Simulation summary

formula & system & method & remark & vertical photodetachment energy of the anion (loosely associated fragments) [eV] \\
\hline
gaseous Fe(CO)5 & name: pentacarbonyliron & r2SCAN-D4//ωB97X-D3(BJ) & not checked against measurements; another form is lower in this method & 3.19 \\
gaseous CoCp(NMe3) & name: (cyclopentadienyl)(trimethylamine)cobalt & ωB97M-V//ωB97X-D3(BJ) & not checked against measurements; the ion is at best metastable & 0.76 \\